Simulation summary

crystal & system & functional & remark & electric quadrupole coupling constant C_Q of the O-17 nucleus [MHz] \\
\hline
amorphous InGaZnO4 & O atom (bonded to 2 In and 1 Ga at 1.83 to 2.21 Å), pristine, quenched model 8 & HSE06 on r2SCAN geometries & such values missed their lab check; a learned potential made the glass & -5.23 \\